{"formula": "ZrTi2", "sg": "P6/mmm", "case": "(10-10) surface, film 12.1 angstroms in thickness", "xc": "DFT-PBE", "remark": "doubtful: it includes the strain energy of another functional's geometry", "surface energy [J/m2]": 2.04}
{"formula": "In3PAsSb", "sg": "P3m1", "case": "(11-20) surface, film 8.7 angstroms in thickness", "xc": "DFT-PBEsol", "surface energy [J/m2]": 0.47}
{"formula": "PtAgCuZn", "sg": "Pmm2", "case": "(110) surface, film 4.5 angstroms in thickness", "xc": "optB88-vdW", "remark": "doubtful: it includes the strain energy of another functional's geometry", "surface energy [J/m2]": 1.12}
{"formula": "CdSiN2", "sg": "R3m", "case": "(11-20) surface, film 4.8 angstroms in thickness", "xc": "MACE-MPA-0 (machine-learned potential)", "surface energy [J/m2]": 0.70}